Simulation summary

Formula & Symmetry & Functional & Result \\
\hline
Br2 Cu4 O12 Pb1 Se4 & C2/c & r²SCAN & magnetic moment 0.00 μB per atom \\
Ca2Pt4Ga3Sn & P-4m2 & r²SCAN & states at the Fermi level 0.44 per eV per atom \\
La2 Ni1 O12 Ra2 W2 & R$\bar{3}$m & r2SCAN+U & electron mass (in the ab plane) 1.9 m_e; electron mass (along c) 11 m_e \\
B2 Ga1 V5 & I4/mcm & r²SCAN & unscreened plasma energy of free electrons 2.48 eV; least unscreened plasma energy over polarisations 2.20 eV; lowest plasmon 21.17 eV; sunlight absorbed by an opaque piece 43 %; daylight through a 10 nm film 20 %; width of hyperbolic range 0.00 eV \\